Crystal & Space group & Case & Method & Remark & Result \\
\hline
Cl-covered Si(111) & - & reaction AsH3(g) + Cl* → AsH2* + HCl(g) (exchange with a surface group; the two bonds swap partners) at a surface Si atom, 1.15 nm² cell & HSE06-D3(BJ)//r2SCAN+rVV10 with a ωB97M-V cluster correction & not checked against measurements & activation barrier (from the adsorbed state) 2.61 eV; transition-state energy (relative to the separated reactants) 2.43 eV; reverse barrier (from the adsorbed products) 2.29 eV; overall barrier (largest rise from any state to a later one, desorption included) 2.61 eV \\
amorphous Si₃N₄ with surface densities of 4.3 NH₂ and 4.3 NH per nm² & - & reaction N-H* + HfCp(NMe2)3 → N-Hf(C5H5)(NMe2)2* + HNMe2 (HfCp(NMe2)3 = (cyclopentadienyl)tris(dimethylamido)hafnium) at a full inhibitor layer of benzenethiol (bound by PhSH + NH2* → C6H5S* + NH3; 3.4 per nm²), 1.16 nm² cell & optB88-vdW//r2SCAN+rVV10 & not checked against measurements; from a constrained structure, not a true saddle; its edge-sharing tetrahedra may be unusually reactive; one patch of a glass that a learned potential made; the slab has a lower form & transition-state energy (relative to the separated reactants) 6.37 eV; activation barrier (from the adsorbed state) 7.36 eV; shift of the transition-state energy by the inhibitor (inhibited less uninhibited surface, each at its best site) 6.98 eV \\
amorphous ternary oxide containing indium and zinc in a mole ratio of 1 to 3 & - & In atom (with a share of the trapped electrons; neighbours O at 2.10, 2.10, 2.11 and 2.11 Å; nearest metal Zn at 2.95 Å; 2.48 Å from the defect) at an O vacancy (charge 0; the missing O was bonded to 2 In and 2 Zn; nearest metals In at 1.7 Å, Zn at 2.3 Å, In at 2.5 Å, Zn at 2.6 Å and Zn at 3.1 Å) & r²SCAN & not checked against measurements; a learned potential made the glass; it may ionize in a larger cell; includes a lasting rearrangement of the glass; with the core hole its sign may differ & initial-state In 1s binding-energy shift (relative to its element's mean in the defect-free film) 0.43 eV; initial-state In 1s binding-energy shift (relative to the same atom without the defect) 0.57 eV \\
amorphous In-Zn oxide (In:Zn = 1:1) & - & In atom (bonded to 6 O; 3.82 Å from the defect) at an O vacancy holding two H (charge 0; as two H on metals; the missing O was bonded to 4 In; nearest metals In at 2.1 Å, In at 2.2 Å, In at 2.2 Å, In at 2.3 Å and Zn at 3.5 Å) & LAK on r2SCAN geometries & such values missed their lab check, which had only other elements; a learned potential made the glass & quadrupole coupling C_Q of ¹¹⁵In 132 MHz \\
zinc-blende InP & F-43m & vacancy of In, charge 0, spin 1/2, about Cs symmetry, nucleus: P with 4 In at 2.54 to 2.60 Å, 2.6 Å from the atom with the most spin, mean of 2 alike & DD-PBE0 on HSE06 geometries & a lower, rearranged state exists; the state is in doubt; the isotropic part lacks core polarization & isotropic ³¹P hyperfine coupling a 167 MHz; axial ³¹P hyperfine coupling b (A∥ = a + 2b) 16.0 MHz \\
melt-quenched amorphous InGaZnO₄ (quench rate 270 K/ps) & - & Zn atom (bonded to 3 O; to 4 O without the defect; 2.35 Å from the defect) at an O vacancy holding one H (charge +1; as H on metal; the missing O was bonded to 2 In, 1 Ga and 1 Zn; nearest metals Ga at 1.8 Å, In at 2.2 Å, In at 2.3 Å, Zn at 2.4 Å and In at 3.6 Å) & r²SCAN & such values missed their lab check; a learned potential made the glass & quadrupole coupling C_Q of ⁶⁷Zn 47.0 MHz; field-gradient asymmetry η 0.16 \\
amorphous Ga-Zn oxide (Ga:Zn = 2:1) & - & Ga atom (bonded to 4 O; 2.64 Å from the defect) at an O vacancy (charge +2; the missing O was bonded to 3 Ga; nearest metals Ga at 2.4 Å, Ga at 2.5 Å, Ga at 2.6 Å, Ga at 2.8 Å and Zn at 3.0 Å) & r²SCAN & not checked against measurements; a learned potential made the glass; includes a lasting rearrangement of the glass; without the cell's charged background, about 0.2 eV higher per unit of positive charge; with the core hole its sign may differ & initial-state Ga 1s binding-energy shift (relative to its element's mean in the defect-free film) -0.07 eV; initial-state Ga 1s binding-energy shift (relative to the same atom without the defect) 0.25 eV \\
wurtzite AlN with Ca on 8.33% of the cation sites and Zr on 8.33% of the cation sites & - & (0001) film at +3% biaxial strain, one quasi-random Al40Ca4Zr4N48 cell, single domain & r2SCAN+rVV10 & this method missed its lab check & piezoelectric constant d33,f of a clamped film (along its normal) 11.37 pm/V \\
purple plague & Fm3̄m & cleavage along the (100) plane, fluorite-type structure, cut between atomic planes 1.50 Å apart, with Al outermost on one side and Au on the other & r2SCAN+rVV10 on r2SCAN geometries & not checked against measurements & relaxed work of separation (both faces together, in the 1×1 cell) 3.72 J/m²; rigid work of separation (both faces together, unrelaxed) 3.82 J/m²; peak traction (in rigid separation, estimated at r2SCAN's peak opening) 21.1 GPa \\
I2(ads) on TaSi₂(101̄2) with Si termination & - & - & RPBE//rev-vdW-DF2 & the same calculation in rev-vdW-DF2 missed its lab check on binding energies & harmonic free energy of adsorption at 10 Pa (200 °C) 0.85 eV; harmonic free energy of adsorption at 10 Pa (300 °C) 1.08 eV; harmonic free energy of adsorption at 10 Pa (400 °C) 1.31 eV \\
an isolated pair of neutral B and Cs atoms & - & lowest electronic state found, relative to the separate atoms & scalar-relativistic MP2 & not checked against measurements & interaction energy (0.2 Å apart) 5262.6 eV; interaction energy (0.25 Å apart) 3276.4 eV; interaction energy (0.3 Å apart) 2163.4 eV; interaction energy (0.35 Å apart) 1510.6 eV; interaction energy (0.4 Å apart) 1100.3 eV; interaction energy (0.5 Å apart) 621.1 eV \\
non-crystalline In₂O₃ & - & O atom (neighbours In at 2.07 Å (which has 5 O), In at 2.08 Å (6 O), In at 2.09 Å (5 O)), defect-free, quenched sample 2 & r²SCAN & not checked against measurements; a learned potential made the glass & initial-state O 1s binding-energy shift (relative to its element's mean in the defect-free film) -0.60 eV \\